{"compound": "amorphous Hf₁₈.₁₈Si₁₈.₁₈O₄₅.₄₅N₁₈.₁₈", "system": "substitutional Se impurity at the Si site, site-averaged", "method": "hybrid DFT (HSE06)", "remark": "this method missed its lab check in oxides; a learned potential made the glass; only 3 of 6 sites gave a value", "vertical level above valence band (charge 0 to -1) [eV]": 4.49, "vertical level below conduction band (charge 0 to -1) [eV]": 0.03}
{"compound": "amorphous HfAl2O5", "system": "interstitial C, mean over sites", "method": "hybrid DFT (HSE06)", "remark": "this method missed its lab check; a learned potential made the glass", "vertical level above valence band (charge +3 to +4) [eV]": 0.38, "vertical level below conduction band (charge +3 to +4) [eV]": 5.35, "vertical level above valence band (charge +3 to +2) [eV]": 4.66, "vertical level below conduction band (charge +3 to +2) [eV]": 1.07, "vertical level above valence band (charge +2 to +1) [eV]": 5.43, "vertical level below conduction band (charge +2 to +1) [eV]": 0.30}
{"compound": "amorphous Al₄₀O₆₀", "system": "substitutional Gd impurity at the Al site, site-averaged", "method": "hybrid DFT (HSE06)", "remark": "this method missed its lab check; a learned potential made the glass; only 1 of 6 sites gave a value", "vertical level above valence band (charge -1 to 0) [eV]": 3.03, "vertical level below conduction band (charge -1 to 0) [eV]": 2.49}
{"compound": "amorphous Hf₁₆.₆₇Si₁₆.₆₇O₆₆.₆₇", "system": "Si antisite on the Hf site, site-averaged", "method": "hybrid DFT (HSE06)", "remark": "this method missed its lab check; a learned potential made the glass", "vertical level above valence band (charge -2 to -1) [eV]": 1.91, "vertical level below conduction band (charge -2 to -1) [eV]": 4.03}
{"compound": "amorphous Hf₃₃.₃₃O₆₆.₆₇", "system": "substitutional Re impurity at the Hf site, site-averaged", "method": "hybrid DFT (HSE06)", "remark": "this method missed its lab check; a learned potential made the glass", "vertical level above valence band (charge 0 to -1) [eV]": 4.97, "vertical level below conduction band (charge 0 to -1) [eV]": 0.65, "vertical level above valence band (charge -1 to 0) [eV]": 2.28, "vertical level below conduction band (charge -1 to 0) [eV]": 3.33}
{"compound": "amorphous Nb₂₈.₅₇O₇₁.₄₃", "system": "Ni interstitial, site-averaged", "method": "hybrid DFT (HSE06)", "remark": "this method missed its lab check; a learned potential made the glass; often inside a band", "vertical level above valence band (charge +2 to +3) [eV]": -0.24, "vertical level below conduction band (charge +2 to +3) [eV]": 4.55}
{"compound": "amorphous Si₄₀N₄₀O₂₀", "system": "substitutional Ga impurity at the Si site, site-averaged", "method": "hybrid DFT (HSE06)", "remark": "this method missed its lab check in oxides; a learned potential made the glass; only 3 of 6 sites gave a value", "vertical level above valence band (charge 0 to -1) [eV]": 2.07, "vertical level below conduction band (charge 0 to -1) [eV]": 2.64}
{"compound": "amorphous Zr₁₆.₆₇Si₁₆.₆₇O₆₆.₆₇", "system": "substitutional Bi impurity at the Zr site, site-averaged", "method": "hybrid DFT (HSE06)", "remark": "this method missed its lab check; a learned potential made the glass", "vertical level above valence band (charge -1 to 0) [eV]": 0.19, "vertical level below conduction band (charge -1 to 0) [eV]": 5.39, "vertical level above valence band (charge -2 to -1) [eV]": 3.25, "vertical level below conduction band (charge -2 to -1) [eV]": 2.31}
{"compound": "amorphous SiO2", "system": "Cr on Si's site, mean over sites", "method": "hybrid DFT (HSE06)", "remark": "this method missed its lab check; a learned potential made the glass; HSE06 spreads holes too much in silica; often inside a band", "vertical level above valence band (charge -1 to -2) [eV]": 8.65, "vertical level below conduction band (charge -1 to -2) [eV]": -1.16}
{"compound": "amorphous Si₄₂.₈₆N₅₇.₁₄", "system": "substitutional As impurity at the Si site, site-averaged", "method": "hybrid DFT (HSE06)", "remark": "this method missed its lab check in oxides; a learned potential made the glass", "vertical level above valence band (charge 0 to +1) [eV]": 0.53, "vertical level below conduction band (charge 0 to +1) [eV]": 3.68, "vertical level above valence band (charge 0 to -1) [eV]": 3.18, "vertical level below conduction band (charge 0 to -1) [eV]": 1.03, "vertical level above valence band (charge -1 to 0) [eV]": 0.75, "vertical level below conduction band (charge -1 to 0) [eV]": 3.48}
{"compound": "amorphous TiO2", "system": "interstitial Ti, mean over sites", "method": "hybrid DFT (HSE06)", "remark": "this method missed its lab check; a learned potential made the glass; only 3 of 6 sites gave a value", "vertical level above valence band (charge +2 to +3) [eV]": 2.93, "vertical level below conduction band (charge +2 to +3) [eV]": 1.30}
{"compound": "amorphous Ta₂₈.₅₇O₇₁.₄₃", "system": "substitutional B impurity at the Ta site, site-averaged", "method": "hybrid DFT (HSE06)", "remark": "this method missed its lab check; a learned potential made the glass; only 3 of 6 sites gave a value", "vertical level above valence band (charge -1 to -2) [eV]": 3.00, "vertical level below conduction band (charge -1 to -2) [eV]": 1.83}
{"compound": "amorphous Ga₄₀O₆₀", "system": "substitutional Ta impurity at the Ga site, site-averaged", "method": "hybrid DFT (HSE06)", "remark": "this method missed its lab check; a learned potential made the glass", "vertical level above valence band (charge +1 to +2) [eV]": 2.70, "vertical level below conduction band (charge +1 to +2) [eV]": 1.05, "vertical level above valence band (charge 0 to +1) [eV]": 1.79, "vertical level below conduction band (charge 0 to +1) [eV]": 1.93}
{"compound": "amorphous Al2SiO5", "system": "Co on Al's site, mean over sites", "method": "hybrid DFT (HSE06)", "remark": "this method missed its lab check; a learned potential made the glass; HSE06 spreads holes too much in silica", "vertical level above valence band (charge -2 to -1) [eV]": 3.93, "vertical level below conduction band (charge -2 to -1) [eV]": 1.81}
{"compound": "a-In0.1429Ga0.1429Zn0.1429O0.5714", "system": "tungsten on the gallium site (W_Ga), ⟨…⟩ over sites", "method": "hybrid DFT (HSE06)", "remark": "this method missed its lab check; a learned potential made the glass; only 1 of 6 sites gave a value", "vertical level above valence band (charge 0 to +1) [eV]": 2.28, "vertical level below conduction band (charge 0 to +1) [eV]": 0.51, "vertical level above valence band (charge -1 to 0) [eV]": 2.79, "vertical level below conduction band (charge -1 to 0) [eV]": 0.00}
{"compound": "amorphous Al₄₂.₈₆O₄₂.₈₆N₁₄.₂₉", "system": "H interstitial, site-averaged", "method": "hybrid DFT (HSE06)", "remark": "this method missed its lab check in oxides; a learned potential made the glass", "vertical level above valence band (charge -1 to 0) [eV]": 0.26, "vertical level below conduction band (charge -1 to 0) [eV]": 4.43}
{"compound": "amorphous La₄₀O₆₀", "system": "substitutional Mo impurity at the La site, site-averaged", "method": "hybrid DFT (HSE06)", "remark": "this method missed its lab check; a learned potential made the glass", "vertical level above valence band (charge +1 to +2) [eV]": 1.64, "vertical level below conduction band (charge +1 to +2) [eV]": 3.14, "vertical level above valence band (charge +1 to 0) [eV]": 4.55, "vertical level below conduction band (charge +1 to 0) [eV]": 0.25, "vertical level above valence band (charge 0 to +1) [eV]": 2.03, "vertical level below conduction band (charge 0 to +1) [eV]": 2.74}
{"compound": "amorphous Zr₃₃.₃₃O₆₆.₆₇", "system": "substitutional Mg impurity at the Zr site, site-averaged", "method": "hybrid DFT (HSE06)", "remark": "this method missed its lab check; a learned potential made the glass", "vertical level above valence band (charge -1 to -2) [eV]": 2.76, "vertical level below conduction band (charge -1 to -2) [eV]": 2.45}
{"compound": "amorphous TeO2", "system": "Mo on Te's site, mean over sites", "method": "hybrid DFT (HSE06)", "remark": "this method missed its lab check; a learned potential made the glass", "vertical level above valence band (charge -1 to 0) [eV]": 1.57, "vertical level below conduction band (charge -1 to 0) [eV]": 2.36}
{"compound": "amorphous AlN", "system": "interstitial Co, mean over sites", "method": "hybrid DFT (HSE06)", "remark": "this method missed its lab check in oxides; a learned potential made the glass", "vertical level above valence band (charge +3 to +2) [eV]": 0.63, "vertical level below conduction band (charge +3 to +2) [eV]": 2.86, "vertical level above valence band (charge +2 to +1) [eV]": 2.09, "vertical level below conduction band (charge +2 to +1) [eV]": 1.43, "vertical level above valence band (charge +1 to +2) [eV]": 0.32, "vertical level below conduction band (charge +1 to +2) [eV]": 3.20}
{"compound": "amorphous Si₃₆.₃₆O₄₅.₄₅N₁₈.₁₈", "system": "Ag interstitial, site-averaged", "method": "hybrid DFT (HSE06)", "remark": "this method missed its lab check in oxides; a learned potential made the glass; HSE06 spreads holes too much in silica", "vertical level above valence band (charge -1 to 0) [eV]": 2.13, "vertical level below conduction band (charge -1 to 0) [eV]": 3.29}
{"compound": "amorphous LaAlO3", "system": "Ga on La's site, mean over sites", "method": "hybrid DFT (HSE06)", "remark": "this method missed its lab check; a learned potential made the glass; only 3 of 6 sites gave a value", "vertical level above valence band (charge +1 to 0) [eV]": 2.40, "vertical level below conduction band (charge +1 to 0) [eV]": 2.87}
{"compound": "amorphous La₁₈.₁₈Si₁₈.₁₈O₆₃.₆₄", "system": "substitutional B impurity at the Si site, site-averaged", "method": "hybrid DFT (HSE06)", "remark": "this method missed its lab check; a learned potential made the glass; only 1 of 6 sites gave a value", "vertical level above valence band (charge -1 to 0) [eV]": -0.14, "vertical level below conduction band (charge -1 to 0) [eV]": 6.30}
{"compound": "amorphous Y₄₀O₆₀", "system": "substitutional Si impurity at the Y site, site-averaged", "method": "hybrid DFT (HSE06)", "remark": "this method missed its lab check; a learned potential made the glass; only 1 of 5 sites gave a value", "vertical level above valence band (charge 0 to +1) [eV]": 0.91, "vertical level below conduction band (charge 0 to +1) [eV]": 4.24, "vertical level above valence band (charge 0 to -1) [eV]": 4.63, "vertical level below conduction band (charge 0 to -1) [eV]": 0.53}